Computed values

With PBEsol, we obtain for GaAl₄P₅ [R3m] an a-axis lattice constant of 3.864 Å, a c of 47.32 Å, a ρ_calc of 2.707 g/cm³ and an average distance from each atom to its closest neighbor of 2.365 Å.